Calculated properties

formula & system & theory & enthalpy relative to the I4mm structure [meV/atom] \\
\hline
2H delafossite silver aluminate & at 8 GPa & PBE+D3(BJ) & -927.9 \\